Simulation summary

Formula  Symmetry  Case  Method  Result
Cs₂LiYI₆  Fm-3m  point defect V_Y×, 40-atom supercell, referenced to the pure elements  MACE-MPA-0 (machine-learned potential)  defect formation enthalpy ΔH_f 7.57 eV
(001)-oriented CoVO₄ surface  C2/m  film 5.9 angstroms in thickness  HISS  net magnetization 0.33 μ_B/atom
(110)-oriented ScCuSnS₃ surface  Cmc2₁  film 10.8 angstroms in thickness  DFT (PBEsol)  E_vac − E_VBM 5.11 eV
Ag₆InAl  R-3  point defect Inᵢ×, 32-atom supercell, referenced to the pure elements  r2SCAN meta-GGA  defect formation enthalpy ΔH_f 0.08 eV